compound	case	theory	remark	result
a-SiO2 slab with 4.1 surface OH per nm²	reaction O-H* + AlMe2(OiPr) → O-AlMe(OiPr)* + CH4 (AlMe2(OiPr) = isopropoxodimethylaluminium) at a full inhibitor layer of (dimethylamino)trimethylsilane (bound by SiMe3(NMe2) + H* → SiC3H9* + C2H7N; 2.8 per nm²), surface cell area 1.45 nm²	rev-vdW-DF2//r2SCAN+rVV10	not checked against measurements; one patch of a glass that a learned potential made; the slab has a lower form	transition-state energy (relative to the separated reactants) 0.50 eV; activation barrier (from the adsorbed state) 1.02 eV; shift of the transition-state energy by the inhibitor (inhibited less uninhibited surface, each at its best site) 1.52 eV; reaction energy (from the separated reactants to the adsorbed products) -1.93 eV; reaction energy (from the separated reactants to the separated products) -1.78 eV
clean (0001) surface of ruthenium	reaction Ta(NMe2)5 → Ta(NMe2)4* + NMe2* (Ta(NMe2)5 = pentakis(dimethylamido)tantalum) at a full inhibitor layer of bis(dimethylamino)dimethylsilane (bound by SiMe2(NMe2)2 → SiC6H17N2* + ½ H2; 1.9 per nm²), surface cell area 1.57 nm²	r2SCAN+rVV10	not checked against measurements; an unconfirmed saddle; the inhibitors move aside, over an unknown barrier	transition-state energy (relative to the separated reactants) 1.81 eV; activation barrier (from the adsorbed state) 2.53 eV; shift of the transition-state energy by the inhibitor (inhibited less uninhibited surface, each at its best site) 4.13 eV
a-Si3N4 with 4.3 NH2/nm² and 4.3 NH/nm²	reaction Mo(PhEt)2 → Mo(PhEt)* + PhEt (Mo(PhEt)2 = bis(ethylbenzene)molybdenum) at a full inhibitor layer of acetic acid (bound by AcOH + NH2* → C2H3O2* + NH3; 4.3 per nm²), less one molecule per cell,, surface cell area 1.16 nm²	optB88-vdW//r2SCAN+rVV10	not checked against measurements; from a constrained structure, not a true saddle; its edge-sharing tetrahedra may be unusually reactive; one patch of a glass that a learned potential made; the slab has a lower form; the true top may be higher	transition-state energy (relative to the separated reactants) 0.62 eV; activation barrier (from the adsorbed state) 1.95 eV; shift of the transition-state energy by the inhibitor (inhibited less uninhibited surface, each at its best site) 0.11 eV
clean (110) surface of tungsten	reaction Ru(EtCp)2 → Ru(EtCp)* + EtCp* (Ru(EtCp)2 = bis(ethylcyclopentadienyl)ruthenium) at a full inhibitor layer of butylphosphonic acid (bound by BuPO3H2 → PC4H10O3* + ½ H2; 5.4 per nm²), less one molecule per cell,, surface cell area 1.48 nm²	optB88-vdW//r2SCAN+rVV10	not checked against measurements; from a constrained structure, not a true saddle; the inhibitors move aside, over an unknown barrier; the reference layer relaxed to a lower form	transition-state energy (relative to the separated reactants) 9.09 eV; activation barrier (from the adsorbed state) 9.85 eV; shift of the transition-state energy by the inhibitor (inhibited less uninhibited surface, each at its best site) 11.86 eV
bare amorphous Al2O3	ligand transfer O* + NbF5 → O-NbF4* + F*, which hands F to a top Al atom (originally bonded to 3 O), 1.11 nm² cell	rev-vdW-DF2//r2SCAN+rVV10	not checked against measurements; a higher saddle may lie on the way; one patch of a glass that a learned potential made	transition-state energy (relative to the separated reactants) -2.27 eV; reverse barrier 0.02 eV
a-HfO2 slab with 6.7 surface OH per nm²	reaction O-H* + BCl3 → O-BCl2* + HCl, surface cell area 1.19 nm²	ωB97M-V//r2SCAN+rVV10	r2SCAN+rVV10 missed its lab check on barriers; one patch of a glass that a learned potential made; the products lie above the transition state; the saddle covers only an earlier part of the step	transition-state energy (relative to the separated reactants) -1.91 eV